Task: estimate the DFT-r2SCAN result for an O atom (bonded to 3 Zn; to 4 Zn without the defect; 2.85 Å from the defect) at interstitial H (charge +1; as a hydroxyl; nearest metals Zn at 2.4 Å, Zn at 2.5 Å, Zn at 2.6 Å, Ga at 2.6 Å and In at 2.6 Å) in amorphous InGaZnO4 (cooled at 270 K/ps) (remark: such values missed their lab check; a learned potential made the glass).
Answer: ¹⁷O NMR quadrupolar coupling parameter C_Q 5.54 MHz and quadrupole asymmetry parameter η 0.72

Task: estimate the PBEsol + Boltzmann transport result for PdSi(010) (MnP structure type) with a single N atom adsorbed per surface supercell (lateral cell area of 137 Å²) (remark: the same calculation in r2SCAN missed its lab check on pure metals).
Answer: surface diffuseness 1 − p (0 = fully specular) 0.739, resistivity size-effect coefficient per surface, Δρ × t, thick-film limit, average over current directions 17.27 μΩ cm nm, surface-scattering contribution to the resistivity–thickness product per surface, thick-film limit, current along [100] 14.05 μΩ cm nm, surface-scattering contribution to the resistivity–thickness product per surface, thick-film limit, current along [001] 20.46 μΩ cm nm, diffuse-scattering cross-section of a single defect 41.2 Å² and defect-induced increase in the resistivity-thickness product, scaled to a defect density of 1 nm⁻² 9.64 μΩ cm nm

Q: What does PBEsol (partly with r²SCAN force constants) + T-matrix and Boltzmann transport give for substitutional sodium on the silicon site in 4H-SiC (1×10²⁰ cm⁻³ neutral defects on silicon k sites in 4H, 3 unpaired spins each) (remark: the same calculation in r2SCAN missed its lab check; leaves out scattering by the defect's spin or reorientation; the change in the bonds probably reaches beyond the atoms calculated; from a small supercell, whose images affect the defect strongly)?
A: The mean phonon-defect scattering rate at 2 THz (force-constant perturbation only) is 0.88 ns⁻¹, the mean phonon-defect scattering rate at 3 THz (force-constant perturbation only) is 6.5 ns⁻¹, the mean phonon-defect scattering rate at 4 THz (force-constant perturbation only) is 84 ns⁻¹, the mean phonon-defect scattering rate at 6 THz (force-constant perturbation only) is 94 ns⁻¹, the mean phonon-defect scattering rate at 8 THz (force-constant perturbation only) is 130 ns⁻¹ and the mean phonon-defect scattering rate at 12 THz (force-constant perturbation only) is 130 ns⁻¹.

Task: estimate the r²SCAN+rVV10 result for the band of the antisymmetric C-H stretch of CH3 bonded to N (the lower in wavenumber of 2 such; one mode per cell) at the reacting site after the step O-H* + SiMe2(NMe2)2 → O-SiMe2(NMe2)* + HNMe2 on hydroxylated m-HfO2(-111) surface (OH coverage: 2.3 nm⁻² terminal, 2.3 nm⁻² bridging) (simulation cell of 1.3 nm²) (remark: such values missed their lab check in r2SCAN+rVV10; the product may have lower forms).
Answer: harmonic vibrational wavenumber ν̃ 3047 cm⁻¹, fundamental frequency in the Morse oscillator model 2922 cm⁻¹ and ω_harm (D in place of H) 2257 cm⁻¹

Q: What does optB88-vdW//rev-vdW-DF2 give for the reaction Al(N(CH3)2)(iPr-amd)* → Al(N(CH3)2)* + iPr-amd* on Al/Ni-terminated NiAl(110) (iPr-amd: N,N'-diisopropylacetamidinate) (remark: the same calculation in rev-vdW-DF2 missed its lab check; the saddle has no imaginary mode on a rigid slab; DFT didn't follow the whole path)?
A: The activation barrier relative to the adsorbed reactant is 1.47 eV.

Task: estimate the DFT-HSE06 result for Er on In's site in zinc-blende InP in F-43m (neutral).
Answer: direction-independent on-site spring constant k of erbium 10.4 eV/Å²

Q: What does scalar-relativistic LDA give for a free pair of neutral argon and barium atoms (state: lowest found, energy reference: free atoms) (remark: not checked against measurements)?
A: The pair potential V(r) at r = 0.25 Å is 10241.4 eV, the pair potential V(r) at r = 0.3 Å is 6681.8 eV, the pair potential V(r) at r = 0.35 Å is 4502.1 eV, the pair potential V(r) at r = 0.4 Å is 3164.1 eV, the pair potential V(r) at r = 0.45 Å is 2303.8 eV and the pair potential V(r) at r = 0.5 Å is 1723.1 eV.

Q: What does r²SCAN+rVV10 give for one H2O molecule in glassy HfSiO4 (at the transition state in the bottleneck of one simulation cell, centered 1.93 Å from the nearest atom of the unperturbed glass, shortest contact H···O 1.71 Å) (remark: a learned potential made the glass; for the intact gas, which may also react with the glass; the gas only turns or shifts at the saddle; the barrier is only a lower bound for its path)?
A: The total Bader charge of the molecule is 0.03 e, the maximum intramolecular bond length d_max is 0.996 Å, the maximum displacement d_max of any glass atom is 0.63 Å and the energy cost of deforming the glass is 1.00 eV.

Q: What does r²SCAN+rVV10 give for NH3/GaN(10-10)-(NH2,H) with one NH2 on every top Ga and one H on every top N (undissociated, 1.01 molecules/nm²)?
A: The slab deformation energy is 0.04 eV, the E_def(adsorbate) is 0.00 eV, the adsorbate-surface interaction energy E_int at the adsorbed geometry is -0.45 eV, the nonlocal dispersion contribution to the adsorption energy is -0.11 eV, the change in zero-point vibrational energy on adsorption is 0.06 eV and the ω_max of the adsorbate (harmonic) is 3570 cm⁻¹.

Q: What does B2GP-PLYP-D3(BJ)//ωB97X-D3(BJ) give for the appearance of Cl⁺ from gaseous TiCl3(NSi2H6) under electron impact (co-products: TiCl2(NSi2H6) + 2 e⁻) (remark: not checked against measurements)?
A: The thermochemical threshold at 0 K is 17.14 eV.

Task: estimate the r²SCAN on r²SCAN+rVV10 geometries result for one Ar atom in F-doped silicon oxide (SiOF) with 7 at.% F (amorphous Si36F8O68 model) (bottleneck site of one supercell, within a ring formed by 8 Si and 8 O atoms, centred 1.76 Å from the closest atom of the undistorted network, shortest contact Ar···F = 2.62 Å) (remark: not checked against measurements; the glass is a bond-switching model).
Answer: permeation barrier (highest point on the lowest-barrier path through the glass, relative to the free gas) 1.17 eV and percolation barrier for diffusion through the glass, measured from the deepest site 1.24 eV

Task: estimate the HSE06 (partly with r²SCAN force constants) + T-matrix and Boltzmann transport result for an interstitial fluorine atom in diamond-cubic Ge (defects of charge -1 at 1 × 10²⁰ cm⁻³, no scattering by free electrons or holes) (remark: the same calculation in r2SCAN missed its lab check on dopants that give free carriers).
Answer: mean phonon-defect scattering rate at 0.5 THz (force-constant perturbation only) 0.0049 ns⁻¹, mean phonon-defect scattering rate at 1 THz (force-constant perturbation only) 0.092 ns⁻¹, mean phonon-defect scattering rate at 1.5 THz (force-constant perturbation only) 1.1 ns⁻¹, mean phonon-defect scattering rate at 2 THz (force-constant perturbation only) 50 ns⁻¹, mean phonon-defect scattering rate at 3 THz (force-constant perturbation only) 24 ns⁻¹ and mean phonon-defect scattering rate at 4 THz (force-constant perturbation only) 7.9 ns⁻¹

Task: estimate the HSE06 on r²SCAN geometries result for the recoil ejection of N from the surface of β-Si3N4(0001) with 6.0 OH and 6.0 NH per nm² (kick along the outward normal to the N atom, which has 3 N-Si bonds to the surface and lies 1.18 Å below the highest atom, 1.50 nm² cell at 0 K) (remark: not checked against measurements).
Answer: unrelaxed removal energy of neutral N (all atoms fixed) 11.70 eV

Q: What does DD-RSH-CAM give for an interstitial arsenic atom in ZrO2 in P42/nmc, tetragonal (remark: this charge state isn't settled)?
A: The nearest-neighbor As-O distance (charge state +5) is 1.77 Å, the nearest-neighbor As-O distance (charge state +3) is 1.74 Å, the nearest-neighbor As-O distance (charge state -1) is 1.85 Å, the nearest-neighbor As-O distance (charge state -2) is 2.38 Å and the nearest-neighbor As-Zr distance (charge state -3) is 2.59 Å.

Q: What does DFT-r2SCAN give for interstitial H in amorphous In2O3 (180-atom sample no. 7) (remark: a learned potential made the glass; the activation energy is too high, to judge by measurements)?
A: The activation energy for long-range migration out of the deepest trap site, charge +1 is 1.49 eV.

Task: estimate the DFT-PBEsol result for Ir3Ge7 in Im-3m, cubic (r2SCAN-relaxed structure).
Answer: average Fermi velocity 4.11 ×10⁵ m/s

Task: estimate the DFT-HSE06 result for Fe-doped m-ZrO2 (P21/c), 12.5 cat% Fe, with 3.12% compensating O vacancies (relaxed lattice parameters and positions (zero stress), one Zr28Fe4O62 SQS, no configurational averaging) (remark: not checked against measurements).
Answer: ⟨ε∞⟩ 4.57

Q: What does r²SCAN+rVV10 give for antipolar orthorhombic (Pbca) HfO2 with Ca on 9.38% of the cation sites and compensating vacancies on 4.69% of the O sites (stress-free, one quasi-random Hf29Ca3O61 cell)?
A: The average Bader charge of Ca is 1.59 e, the average Bader charge of Hf is 2.72 e and the average Bader charge of O is -1.37 e.

Q: What does r²SCAN-D4//ωB97X-D3(BJ) give for the dissociative attachment process e + PH2(SiH3) → H + PH(SiH3)⁻ in the gas phase (remark: not checked against measurements)?
A: The thermochemical threshold at 0 K is 1.55 eV.

Q: What does r²SCAN-D4//ωB97X-D3(BJ) give for the dissociation of gaseous Pt(PF3)2 into Pt(PF3) and PF3 (remark: not checked against measurements)?
A: The BDE at 0 K is 2.04 eV.

Q: What does r²SCAN+rVV10 give for the band of the symmetric C-H stretch of CH3 bonded to Si (3 modes per cell) at the reacting site after the step O-H* + SiMe3Cl → O-SiMe3* + HCl on hydroxylated α-Al2O3(0001), with 15.3 bridging OH per nm² (1.4 nm² cell) (remark: the product may have lower forms)?
A: The mean bond length ⟨r⟩ of the stretching bonds is 1.095 Å and the Cartesian spring constant between the bonded atoms along the internuclear axis is 29.8 eV/Å².

Q: What does r²SCAN with spin–orbit coupling give for Ni5Ga3 in Cmmm, orthorhombic (axes labelled so that a is shorter than b) (remark: not checked against measurements)?
A: The a-axis ρ₀λ figure of merit in the constant-mean-free-path approximation is 11.1 ×10⁻¹⁶ Ω m², the ρλ along the b axis at constant λ is 16.5 ×10⁻¹⁶ Ω m², the (ρ₀λ)_c, constant mean free path is 12.6 ×10⁻¹⁶ Ω m² and the directionally averaged resistivity–mean free path product, constant-λ approximation is 13.0 ×10⁻¹⁶ Ω m².

Task: estimate the DFT-PBEsol result for a 3-atom Rh cluster on the bare RuO2(110) surface (lowest-energy geometry found, no chemical reaction with the support) (remark: the same calculation in r2SCAN+rVV10 missed its lab check; includes a change of the slab's own moment; the slab's magnetism may be an artefact; its magnetic state differs between methods).
Answer: Eb = [n E_adatom/slab − E_cluster/slab − (n − 1) E_slab]/n 0.81 eV and energy to remove one atom from the cluster as an isolated adatom 1.27 eV

Task: estimate the transition-state theory on rev-vdW-DF2//r²SCAN+rVV10 result for the reaction O-H* + MoO2Cl2 → O-MoO2Cl* + HCl at a full inhibitor layer of trimethoxy(propyl)silane (bound by Si(nPr)(OMe)3 + H* → SiC5H13O2* + CH4O; 2.0 per nm²), less one molecule per cell, on amorphous TiO2 surface bearing 4.1 OH groups per nm² (supercell area 1.46 nm², p_gas = 10 Pa) (remark: not checked against measurements; one patch of a glass that a learned potential made; with estimated vibrations).
Answer: log10 of the net turnover frequency in s⁻¹ at 250 °C, neglecting competing reactions -0.6, log10 of the net turnover frequency in s⁻¹ at 400 °C, neglecting competing reactions -0.6 and log10 of the net turnover frequency in s⁻¹ at 550 °C, neglecting competing reactions -0.6

Task: estimate the HSE06 ΔSCF on r²SCAN+rVV10 geometries result for an O atom (in C4H10AlO; bonded to C and Al, and to Si of the surface) of reacted AlMe2(OiPr) (split into C4H10AlO (on Si) and CH3 (on Si)) on p(2×2) asymmetric-dimer reconstruction of clean Si(100) (0.85 nm⁻² coverage) (remark: its lab check passed, but had no case like this; other products may be lower).
Answer: O 1s core-level binding energy (CLBE, from the surface's pre-adsorption vacuum level, aligned to one measured peak) 538.14 eV

Q: What does r²SCAN-D4//PBE0-D3(BJ) give for the gas-phase reaction Mo(vinyl)F5 → MoF5 + vinyl (remark: not checked against measurements)?
A: The reaction enthalpy for bond cleavage at 298 K is 157.4 kJ mol⁻¹.

Task: estimate the dielectric-dependent range-separated hybrid r²SCAN result for substitutional defect S_Zr in an unsupported 1T-ZrS2 sheet one monolayer thick (remark: such values missed their lab check).
Answer: charge-state transition level (0/2−) referenced to the VBM 2.20 eV, charge-state transition level (0/2−) under the CBM 0.66 eV and (0/-2) charge transition level relative to the vacuum level -5.31 eV

Q: What does DFT-r2SCAN give for an O atom (bonded to 1 In and 3 Ga at 1.83 to 2.42 Å) in a-In-Ga-O (cation ratio In:Ga = 2:1) (pristine structure from quench run 1) (remark: such values missed their lab check; a learned potential made the glass)?
A: The ¹⁷O NMR quadrupolar coupling parameter C_Q is -3.32 MHz and the quadrupole asymmetry parameter η is 0.39.

Task: estimate the DFT (LDA) result for rutile TiO2 ((101) film strained 50% of the way to the lattice of RuO2, space group P21/c, the ideal rutile cell's axes, single domain at 0 K and fixed strain) (remark: the same calculation in r2SCAN+rVV10 missed its lab check; functionals disagree over twofold along one direction; undoped rutile TiO2 comes out much too soft).
Answer: Tr(ε_static)/3 205, out-of-plane static dielectric constant 268, static dielectric constant along a 190, zero-frequency dielectric constant for E ∥ b 153 and c-axis static dielectric constant 271

Q: What does DFT-r2SCAN give for nitrogen vacancy (V_N) in the vicinity of the Si2N2O/Si(001) interface (interface 2, depth 4.6 Å into a-Si2N2O, 3 silicon neighbors) (remark: one site in one model; the same calculation in HSE06 missed its lab check)?
A: The U_eff (q = 0) is -0.98 eV.

Task: estimate the DFT-PBEsol result for Cr on Co's site in CoSi2 in Fm-3m (remark: not checked against measurements; it's magnetic in only some functionals).
Answer: defect formation energy relative to the lowest-energy Cr site at the Co-rich limit where a native defect becomes spontaneous 2.25 eV, defect formation energy relative to the lowest-energy Cr site at the Si-rich limit where a native defect becomes spontaneous 1.40 eV and formation energy relative to the most stable Cr site, at the midpoint of the chemical potential range 1.82 eV

Q: What does r²SCAN+rVV10 give for the reaction O-H* + HfCl4 → O-HfCl3* + HCl at a full inhibitor layer of trimethoxy(phenyl)silane (bound by SiPh(OMe)3 + H* → SiC8H11O2* + CH4O; 2.1 per nm²) on amorphous SiO2 with 4.1 OH per nm² (1.45 nm² cell) (remark: not checked against measurements; one patch of a glass that a learned potential made; the slab has a lower form)?
A: The saddle-point energy relative to the isolated reactants is -0.76 eV, the transition-state energy relative to the adsorbed state is 0.70 eV, the change in transition-state energy due to the inhibitor (inhibited − uninhibited, most favorable site on each) is -0.03 eV, the reaction energy with the products still adsorbed, referenced to the separated reactants is -0.96 eV and the overall reaction energy, separated reactants to separated products is -0.59 eV.